Simulation summary

GFN1-xTB (tight binding) gives Ge1 Si4 Sn1 (space group P-1) (-1.5% uniaxial strain along [010]) an energy difference ΔE with respect to the unstrained lattice of 1.777 meV atom⁻¹ and a tension-positive uniaxial stress of -1.583 GPa.